First-principles data

At the r2SCAN+rVV10 level, the nonpolar orthorhombic Pbcn polymorph of HfO₂ at cation fractions of 6.25% La and 6.25% Nb (stress-free, one quasi-random Hf28La2Nb2O64 cell) (remark: not checked against measurements) shows a shortest edge of the pseudocubic cell of 4.965 Å, a middle edge of the pseudocubic cell of 5.196 Å and a longest edge of the pseudocubic cell of 5.669 Å.

At the DFT-PBEsol level, polar orthorhombic (Pca21) HfO2 with uncompensated vacancies on 1.56% of the O sites (clamped to the polar phase's (001) plane at -2% biaxial strain, in its own lowest orientation, Hf32O63 cell) (remark: not checked against measurements) shows a shortest edge of the pseudocubic cell of 4.916 Å, a middle edge of the pseudocubic cell of 5.122 Å and a longest edge of the pseudocubic cell of 5.241 Å.

According to DFT (LDA), ZrO₂ in the tetragonal P42/nmc structure with Ag replacing 6.25% of the cations, charge-balanced by vacancies on 4.69% of the O sites (stress-free, one quasi-random Zr30Ag2O61 cell) (remark: not checked against measurements) has a shortest edge of the pseudocubic cell of 5.050 Å, a middle edge of the pseudocubic cell of 5.054 Å and a longest edge of the pseudocubic cell of 5.084 Å.

At the DFT-r2SCAN level, HfO₂ in the tetragonal P42/nmc structure with Dy replacing 18.8% of the cations, charge-balanced by vacancies on 4.69% of the O sites (stress-free, one quasi-random Hf26Dy6O61 cell) (remark: not checked against measurements; the tetragonal cell is distorted, and is tetragonal only on average; nearer to cubic than to tetragonal) shows a shortest edge of the pseudocubic cell of 5.125 Å, a middle edge of the pseudocubic cell of 5.133 Å and a longest edge of the pseudocubic cell of 5.160 Å.

According to DFT-PBEsol, tetragonal (P42/nmc) Hf0.5Zr0.5O2 with Yb on 12.5% of the cation sites and compensating vacancies on 3.12% of the O sites (stress-free, one quasi-random Hf14Zr14Yb4O62 cell) (remark: not checked against measurements) has a shortest edge of the pseudocubic cell of 5.093 Å, a middle edge of the pseudocubic cell of 5.095 Å and a longest edge of the pseudocubic cell of 5.121 Å.

According to DFT-HSE06, t-phase ZrO₂ (space group P42/nmc) with 3.12 cation% Mg and 6.25 cation% Ta (stress-free, one quasi-random Zr29Ta2MgO64 cell) (remark: not checked against measurements) has a shortest edge of the pseudocubic cell of 5.064 Å, a middle edge of the pseudocubic cell of 5.065 Å and a longest edge of the pseudocubic cell of 5.207 Å.

According to r2SCAN+rVV10, scandium-doped tetragonal HfO₂ (P42/nmc), 6.25% of cation sites, with O vacancies on 1.56% (compensating) plus 3.12% (uncompensated) of O sites (stress-free, one quasi-random Hf30Sc2O61 cell) (remark: not checked against measurements; the tetragonal cell is distorted, and is tetragonal only on average) has a shortest edge of the pseudocubic cell of 5.042 Å, a middle edge of the pseudocubic cell of 5.077 Å and a longest edge of the pseudocubic cell of 5.137 Å.

At the DFT-r2SCAN level, monoclinic (P21/c) ZrO2 with Ba on 3.12% of the cation sites and compensating vacancies on 1.56% of the O sites (clamped to the polar phase's (001) plane at 0% biaxial strain, in its own lowest orientation, one quasi-random Zr31BaO63 cell) (remark: not checked against measurements) shows a shortest edge of the pseudocubic cell of 5.074 Å, a middle edge of the pseudocubic cell of 5.308 Å and a longest edge of the pseudocubic cell of 5.318 Å.

At the r2SCAN+rVV10 level, Y-doped antipolar orthorhombic Pbca ZrO₂ with 6.25% Y on the cation sites and 1.56% charge-compensating O vacancies on the O sites (clamped to the polar phase's (001) plane at +2% biaxial strain, in its own lowest orientation, one quasi-random Zr30Y2O63 cell) (remark: not checked against measurements) shows a shortest edge of the pseudocubic cell of 4.972 Å, a middle edge of the pseudocubic cell of 5.178 Å and a longest edge of the pseudocubic cell of 5.386 Å.

According to r2SCAN+rVV10, HfO₂ + 12.5 at.% Lu + 12.5 at.% Nb (cation basis), orthorhombic Pbca, antipolar (stress-free, one quasi-random Hf24Lu4Nb4O64 cell) (remark: not checked against measurements) has a shortest edge of the pseudocubic cell of 4.996 Å, a middle edge of the pseudocubic cell of 5.059 Å and a longest edge of the pseudocubic cell of 5.222 Å.

According to DFT-r2SCAN, non-polar orthorhombic (Pbcn) ZrO2 with Sn on 37.5% of the cation sites (stress-free, one quasi-random Zr20Sn12O64 cell) (remark: not checked against measurements) has a shortest edge of the pseudocubic cell of 4.919 Å, a middle edge of the pseudocubic cell of 5.223 Å and a longest edge of the pseudocubic cell of 5.719 Å.

At the DFT-HSE06 level, HfO₂ in the tetragonal P42/nmc structure with Al replacing 6.25% of the cations, charge-balanced by vacancies on 1.56% of the O sites (stress-free, one quasi-random Hf30Al2O63 cell) (remark: not checked against measurements; the tetragonal cell is distorted, and is tetragonal only on average) shows a shortest edge of the pseudocubic cell of 5.061 Å, a middle edge of the pseudocubic cell of 5.062 Å and a longest edge of the pseudocubic cell of 5.180 Å.

At the DFT-r2SCAN level, tetragonal (P42/nmc) ZrO2 with La on 12.5% of the cation sites and compensating vacancies on 3.12% of the O sites, with the dopants filling adjacent cation planes in turn, normal to the polar phase's c axis (stress-free, Zr28La4O62 cell) (remark: not checked against measurements; the tetragonal cell is distorted, and is tetragonal only on average) shows a shortest edge of the pseudocubic cell of 5.164 Å, a middle edge of the pseudocubic cell of 5.217 Å and a longest edge of the pseudocubic cell of 5.224 Å.

According to DFT-PBEsol, antipolar orthorhombic (Pbca) ZrO2 (clamped to the polar phase's (001) plane at -2% biaxial strain, in its own lowest orientation) (remark: not checked against measurements) has a shortest edge of the pseudocubic cell of 4.950 Å, a middle edge of the pseudocubic cell of 5.152 Å and a longest edge of the pseudocubic cell of 5.253 Å.

According to DFT-r2SCAN, O-deficient, Mg-doped monoclinic Hf₀.₅Zr₀.₅O₂ (P21/c), 3.12% of cation sites holding Mg and 1.56% of O sites empty for charge neutrality (clamped to the polar phase's (111) plane at -1% biaxial strain, in its own lowest orientation, one quasi-random Zr16Hf15MgO63 cell) (remark: not checked against measurements; the monoclinic phase is strongly distorted) has a shortest edge of the pseudocubic cell of 5.069 Å, a middle edge of the pseudocubic cell of 5.178 Å and a longest edge of the pseudocubic cell of 5.383 Å.

According to DFT-r2SCAN, O-deficient, Mg-doped monoclinic Hf₀.₅Zr₀.₅O₂ (P21/c), 6.25% of cation sites holding Mg and 3.12% of O sites empty for charge neutrality (clamped to the polar phase's (111) plane at 0% biaxial strain, in its own lowest orientation, one quasi-random Hf15Zr15Mg2O62 cell) (remark: not checked against measurements; the monoclinic phase is strongly distorted) has a shortest edge of the pseudocubic cell of 5.082 Å, a middle edge of the pseudocubic cell of 5.174 Å and a longest edge of the pseudocubic cell of 5.376 Å.

At the r2SCAN+rVV10 level, Hf₀.₇₅Zr₀.₂₅O₂ in the tetragonal P42/nmc structure with Sc replacing 6.25% of the cations, charge-balanced by vacancies on 1.56% of the O sites (stress-free, one quasi-random Hf23Zr7Sc2O63 cell) (remark: not checked against measurements) shows a shortest edge of the pseudocubic cell of 5.054 Å, a middle edge of the pseudocubic cell of 5.055 Å and a longest edge of the pseudocubic cell of 5.154 Å.

According to DFT-r2SCAN, antipolar orthorhombic Hf₀.₅Zr₀.₅O₂ (space group Pbca) in which aluminum and gallium substitute for 3.12% and 3.12% of the cations, respectively, and 1.56% of the oxygen sites are left empty to compensate (stress-free, one quasi-random Hf15Zr15AlGaO63 cell) (remark: not checked against measurements) has a shortest edge of the pseudocubic cell of 5.015 Å, a middle edge of the pseudocubic cell of 5.076 Å and a longest edge of the pseudocubic cell of 5.225 Å.

According to DFT (LDA), antipolar orthorhombic Hf₀.₅Zr₀.₅O₂ (space group Pbca) in which lanthanum and silicon substitute for 6.25% and 3.12% of the cations, respectively, and 1.56% of the oxygen sites are left empty to compensate (stress-free, one quasi-random Zr15Hf14La2SiO63 cell) (remark: not checked against measurements) has a shortest edge of the pseudocubic cell of 4.992 Å, a middle edge of the pseudocubic cell of 5.060 Å and a longest edge of the pseudocubic cell of 5.196 Å.

At the r2SCAN+rVV10 level, antipolar orthorhombic HfO₂ (space group Pbca) in which yttrium and cerium substitute for 6.25% and 3.12% of the cations, respectively, and 1.56% of the oxygen sites are left empty to compensate (stress-free, one quasi-random Hf29Y2CeO63 cell) shows a shortest edge of the pseudocubic cell of 5.025 Å, a middle edge of the pseudocubic cell of 5.088 Å and a longest edge of the pseudocubic cell of 5.238 Å.

According to DFT-r2SCAN, O-deficient, Nd-doped monoclinic ZrO₂ (P21/c), 18.8% of cation sites holding Nd and 4.69% of O sites empty for charge neutrality (stress-free, one quasi-random Zr26Nd6O61 cell) (remark: not checked against measurements) has a shortest edge of the pseudocubic cell of 5.241 Å, a middle edge of the pseudocubic cell of 5.285 Å and a longest edge of the pseudocubic cell of 5.375 Å.

At the r2SCAN+rVV10 level, Si:HfO₂, monoclinic P21/c, with Si on 3.12% of cation sites and uncompensated V_O on 3.12% of O sites (stress-free, one quasi-random Hf31SiO62 cell) (remark: not checked against measurements) shows a shortest edge of the pseudocubic cell of 5.107 Å, a middle edge of the pseudocubic cell of 5.152 Å and a longest edge of the pseudocubic cell of 5.280 Å.

At the DFT-PBEsol level, tetragonal Hf₀.₅Zr₀.₅O₂:Ge (P42/nmc, Ge at 6.25% of cations) (clamped to the polar phase's (001) plane at 0% biaxial strain, in its own lowest orientation, one quasi-random Hf15Zr15Ge2O64 cell) (remark: not checked against measurements; the tetragonal cell is distorted, and is tetragonal only on average) shows a shortest edge of the pseudocubic cell of 5.014 Å, a middle edge of the pseudocubic cell of 5.057 Å and a longest edge of the pseudocubic cell of 5.267 Å.

According to DFT-HSE06, O-deficient, La-doped monoclinic ZrO₂ (P21/c), 12.5% of cation sites holding La and 3.12% of O sites empty for charge neutrality (stress-free, one quasi-random Zr28La4O62 cell) (remark: not checked against measurements) has a shortest edge of the pseudocubic cell of 5.225 Å, a middle edge of the pseudocubic cell of 5.254 Å and a longest edge of the pseudocubic cell of 5.378 Å.

According to DFT-PBEsol, Sn-doped orthorhombic Pbcn Hf₀.₅Zr₀.₅O₂ with 12.5% of cation sites doped (stress-free, one quasi-random Hf14Zr14Sn4O64 cell) (remark: not checked against measurements) has a shortest edge of the pseudocubic cell of 4.934 Å, a middle edge of the pseudocubic cell of 5.196 Å and a longest edge of the pseudocubic cell of 5.690 Å.

At the DFT (LDA) level, Pca2₁ ZrO₂ with 6.25% Gd on cation sites, compensated by vacancies on 1.56% of O sites (clamped to the polar phase's (001) plane at -2% biaxial strain, in its own lowest orientation, one quasi-random Zr30Gd2O63 cell) (remark: not checked against measurements) shows a shortest edge of the pseudocubic cell of 4.942 Å, a middle edge of the pseudocubic cell of 5.111 Å and a longest edge of the pseudocubic cell of 5.250 Å.

According to r2SCAN+rVV10, tetragonal HfO₂ in P42/nmc with Y at 12.5% and Ti at 6.25% of the cation sites and O vacancies at 3.12% of the O sites for charge neutrality (stress-free, one quasi-random Hf26Y4Ti2O62 cell) (remark: not checked against measurements; the tetragonal cell is distorted, and is tetragonal only on average) has a shortest edge of the pseudocubic cell of 5.073 Å, a middle edge of the pseudocubic cell of 5.111 Å and a longest edge of the pseudocubic cell of 5.117 Å.

According to DFT-PBEsol, Hf₀.₅Zr₀.₅O₂ in the tetragonal P42/nmc structure with Ga replacing 6.25% of the cations, charge-balanced by vacancies on 1.56% of the O sites (stress-free, one quasi-random Hf15Zr15Ga2O63 cell) (remark: not checked against measurements) has a shortest edge of the pseudocubic cell of 5.048 Å, a middle edge of the pseudocubic cell of 5.049 Å and a longest edge of the pseudocubic cell of 5.162 Å.

According to DFT-PBEsol, t-phase ZrO₂ (space group P42/nmc) with 3.12 cation% Sr and 3.12 cation% W (stress-free, one quasi-random Zr30SrWO64 cell) (remark: not checked against measurements) has a shortest edge of the pseudocubic cell of 5.084 Å, a middle edge of the pseudocubic cell of 5.094 Å and a longest edge of the pseudocubic cell of 5.205 Å.

According to r2SCAN+rVV10, tetragonal HfO₂:Si (P42/nmc, Si at 6.25% of cations) (clamped to the polar phase's (001) plane at +1% biaxial strain, in its own lowest orientation, one quasi-random Hf30Si2O64 cell) (remark: not checked against measurements; the tetragonal cell is distorted, and is tetragonal only on average) has a shortest edge of the pseudocubic cell of 5.010 Å, a middle edge of the pseudocubic cell of 5.037 Å and a longest edge of the pseudocubic cell of 5.323 Å.

At the DFT-PBEsol level, HfO₂ in the tetragonal P42/nmc structure with Sr replacing 3.12% of the cations, charge-balanced by vacancies on 1.56% of the O sites (clamped to the polar phase's (111) plane at +3% biaxial strain, in its own lowest orientation, one quasi-random Hf31SrO63 cell) (remark: not checked against measurements; the tetragonal cell is distorted, and is tetragonal only on average) shows a shortest edge of the pseudocubic cell of 5.127 Å, a middle edge of the pseudocubic cell of 5.139 Å and a longest edge of the pseudocubic cell of 5.202 Å.

At the DFT-PBEsol level, m-HfO₂ (space group P21/c) with substitutional La at 6.25% and Y at 6.25% of cation sites plus charge-compensating vacancies at 3.12% of O sites (stress-free, one quasi-random Hf28La2Y2O62 cell) (remark: not checked against measurements) shows a shortest edge of the pseudocubic cell of 5.142 Å, a middle edge of the pseudocubic cell of 5.216 Å and a longest edge of the pseudocubic cell of 5.300 Å.